Within hybrid DFT (HSE06), an undercoordinated Si site (three O neighbors, one dangling bond) to which Br has been added near the boundary between SiO₂ and the polar planes of 4H-SiC (4.6 Å into the amorphous SiO2 from interface 1, the Si face, (0001), of 4H-SiC against SiO2) (remark: one site in one model; shallow levels aren't counted; a lower structure may be missing) is found to have an energetically favored charge state across the whole 4H-SiC bandgap of 0.00 e.